Ba2SrAs2 in P-3m1, -0.75% biaxial strain in the (0001) plane by M06 => calculated smallest direct gap 1.879 eV
Ti3Ir2Si3 in P-62m, on the lattice of Ti3Ir2Ge3 by optB88-vdW => density of states within about 0.2 eV of the Fermi level 0.740 states/eV per atom